Simulation summary

Calculations on a vacancy of Ti in anatase TiO2 (I41/amd) (charge 0, spin 1, about C1 symmetry, nucleus: Ti with 6 O at 1.77 to 2.47 Å, 3.36 Å from the atom with the most spin) with r²SCAN on HSE06 geometries (remark: the state is in doubt; in a test radical the isotropic part was over 25% off the all-electron value) yield an isotropic ⁴⁷Ti hyperfine coupling a of 0.18 MHz and an axial ⁴⁷Ti hyperfine coupling b (A∥ = a + 2b) of -0.45 MHz.